First-principles data

formula & symmetry & theory & E_f [eV atom⁻¹] & experimental value \\
\hline
In₂Ti₃Cl₈ & R3m & r2SCAN+rVV10 & -1.56 & - \\
MnIn₁₇Ga₁₈As₃₅S & Pm & r2SCAN+rVV10 & -0.38 & - \\
Na₂ScRhSi₄O₁₂ & P2/c & r²SCAN & -2.75 & - \\
Ta₃Re₃O & Fd-3m & r²SCAN & -0.59 & - \\
PaCo₄In & F-43m & r²SCAN & -0.08 & - \\
InAl₆Sb₇ & P6₃ & r2SCAN+rVV10 & -0.23 & - \\
Au₃Ge₂P₄ & C2/c & r²SCAN & -0.13 & - \\
BaAs2N4 & I422 & HSE & 0.09 & - \\
Ta(SeO₃)F₃ & R-3 & vdW-DF-cx & -2.23 & - \\
K₂SrAl₄Si₄ & I4/mmm & r²SCAN & -0.21 & - \\
Ti3Ga2B4 & P-6m2 & GGA-PBEsol & -0.84 & - \\
KCo₂Al₉ & P6/mmm & GGA-PBEsol & -0.30 & - \\
Li₂Pd₃B & P4₃32 & r²SCAN & -0.45 & - \\
TlInSeS & R3m & r2SCAN+rVV10 & -0.67 & - \\
Hf₉C₆Sb₂ & C2/m & r²SCAN & -0.91 & - \\
V₂O₅ (vanadium pentoxide) & Pnnm & r²SCAN & -2.47 & V2O5 (Pmmn): formation enthalpy -370.6 kcal/mol (298.15 K) \\